Computed values

Within the study of adsorption in HSE06 (starting from r²SCAN's structures), the (0001) surface of RuIr2Zn9 in P63/mmc is found to have an adsorption energy of C by HSE06 of 4.24 eV, an adsorption energy of CH3 by HSE06 of 0.87 eV and an adsorption energy of C less that of CH3 by HSE06 of 3.37 eV.
A (0001)-oriented surface of La₁₂RuIr₆ in #148 was studied in the study of adsorption in HSE06 (starting from r²SCAN's structures), where its adsorption energy of C by HSE06 equals 2.76 eV, its adsorption energy of CH3 by HSE06 equals 0.52 eV and its adsorption energy of C less that of CH3 by HSE06 equals 2.25 eV.
Within the study of adsorption in HSE06 (starting from r²SCAN's structures), a (010)-oriented surface of Zn₇HfTaO₄N₅ in #9 is found to have an adsorption energy of C by HSE06 of 4.18 eV.
A (0001)-oriented surface of Sc₃Mg₂Mo₆In₄C₆ in #165 was studied in the study of adsorption in HSE06 (starting from r²SCAN's structures), where its adsorption energy of C by HSE06 equals 4.30 eV, its adsorption energy of O by HSE06 equals 0.25 eV and its adsorption energy of C less that of O by HSE06 equals 4.05 eV.
A (010)-oriented surface of K₂Ir₂Pt₂GaAs₃ in #5 was studied in the study of adsorption in HSE06 (starting from r²SCAN's structures), where its adsorption energy of C by HSE06 equals 4.41 eV, its adsorption energy of CH3 by HSE06 equals 0.67 eV and its adsorption energy of C less that of CH3 by HSE06 equals 3.74 eV.